Q: What does r2SCAN give for tetragonal BeTa$_2$O$_6$ (space group P4$_2$/mnm)?
A: The density is 8.30 g cm⁻³, the energy relative to the most stable decomposition products is 181 meV/atom and the cohesive energy (E$_{coh}$) is 6.97 eV/atom.

Q: What does r2SCAN+rVV10 give for monoclinic NbTeOF$_7$ (space group Cm)?
A: The density is 3.96 g cm⁻³, the energy relative to the most stable decomposition products is 31 meV/atom and the cohesive energy (E$_{coh}$) is 4.58 eV/atom.

Q: What does r2SCAN give for Tl2AgBrCl2 (space group I4/mmm)?
A: The density is 6.15 g cm⁻³.

Q: What does r2SCAN+U give for spinel Ag$_2$MoO$_4$?
A: The density is 6.20 g cm⁻³ and the energy relative to the most stable decomposition products is -22 meV/atom.
Experimentally, Ag2MoO4 (Fd-3m) has a density of 6.18 g/cm³.

Q: What does r2SCAN give for rhombohedral GdCuO$_2$ (space group R$\bar{3}$m)?
A: The density is 6.56 g cm⁻³, the energy relative to the most stable decomposition products is 22 meV/atom and the cohesive energy (E$_{coh}$) is 5.90 eV/atom.

Task: estimate the r2SCAN+U result for tetragonal Cu$_2$WO$_4$ (space group I4$_1$/amd).
Answer: density 6.11 g cm⁻³ and energy relative to the most stable decomposition products 110 meV/atom

Q: What does r2SCAN give for LiSbP2O7 (space group C2)?
A: The density is 3.86 g cm⁻³, the energy relative to the most stable decomposition products is 66 meV/atom and the cohesive energy (E$_{coh}$) is 4.95 eV/atom.

Task: estimate the r2SCAN result for hexagonal ReB$_3$ (space group P$\bar{6}$m2).
Answer: density 10.80 g cm⁻³, energy relative to the most stable decomposition products 45 meV/atom, cohesive energy (E$_{coh}$) 6.77 eV/atom and density of states at the Fermi energy 0.11 per eV per atom

Task: estimate the r2SCAN result for Li16Cu5Al11 (space group P-4m2).
Answer: density 2.62 g cm⁻³, energy relative to the most stable decomposition products 14 meV/atom, cohesive energy (E$_{coh}$) 2.83 eV/atom and density of states at the Fermi energy 0.25 per eV per atom

Task: estimate the r2SCAN result for cubic Cu$_4$Zn$_3$Al (space group Im$\bar{3}$m).
Answer: density 7.91 g cm⁻³, energy relative to the most stable decomposition products 16 meV/atom, cohesive energy (E$_{coh}$) 3.09 eV/atom and density of states at the Fermi energy 0.22 per eV per atom

Task: estimate the PBEsol result for cubic Sc$_2$IrZn (space group Fm$\bar{3}$m).
Answer: density 8.52 g cm⁻³ and density of states at the Fermi energy 0.55 per eV per atom

Task: estimate the r2SCAN result for orthorhombic CuGeP$_2$ (space group Pmc2$_1$).
Answer: density 4.44 g cm⁻³, cohesive energy (E$_{coh}$) 3.71 eV/atom and density of states at the Fermi energy 0.377 per eV per atom

Q: What does optB86b-vdW give for rhombohedral LaN (space group R3m)?
A: The density is 6.87 g cm⁻³ and the energy relative to the most stable decomposition products is -178 meV/atom.
In experiments on LaN (cubic, Fm-3m), the density is 6.85 g/cm³ (theoretical (fully dense) density).

Task: estimate the r2SCAN result for monoclinic Ni$_2$OsIr$_2$ (space group C2/m).
Answer: density 18.02 g cm⁻³, energy relative to the most stable decomposition products 58 meV/atom, cohesive energy (E$_{coh}$) 6.29 eV/atom and density of states at the Fermi energy 0.93 per eV per atom

Task: estimate the r2SCAN result for DyYbMg6 (space group P4/mmm).
Answer: density 4.07 g cm⁻³, energy relative to the most stable decomposition products 8 meV/atom and density of states at the Fermi energy 0.48 per eV per atom

Task: estimate the r2SCAN+rVV10 result for hexagonal CaZnSnP$_2$ (space group P6$_3$mc).
Answer: density 4.21 g cm⁻³, energy relative to the most stable decomposition products 37 meV/atom and cohesive energy (E$_{coh}$) 3.58 eV/atom